1. monoclinic Hg4TeSO8 (P2), 2D form, 1-layer: HSE06@PBE computed band gap 3.72 eV